Calculated properties

Calculations on oxygen-site nitrogen (site 3 of 3) in HfO$_2$ (P2$_1$2$_1$2) (doped with 12.5% nitrogen) with mBJ yield a calculated E$_{gap}$ (HOMO-LUMO) of 3.557 eV.
With DFT (PBEsol), we obtain for InGa$_2$As$_3$ (P1) a calculated E$_{gap}$ (HOMO-LUMO) of 0.000 eV.